Computed values

Q: What does PBEsol on HSE06 geometries give for a nearest-neighbor N_{O}–N_{O} pair in polar orthorhombic hafnium oxide [Pca2_1] (charge +1, spin 1/2, on the O site with 3 Hf at a mean 2.10 Å and the O site with 3 Hf at a mean 2.10 Å, about C1 symmetry, nucleus: Hf with 5 O at 2.03 to 2.19 Å and 2 N at 2.05 to 2.19 Å, 2.05 Å from the atom with the most spin) (remark: the electron may be partly the host's own; the isotropic part lacks core polarization)?
A: The A_iso(¹⁷⁷Hf) is -12.3 MHz and the ¹⁷⁷Hf dipolar HFC A_dip (A∥ = A_iso + 2A_dip) is 1.69 MHz.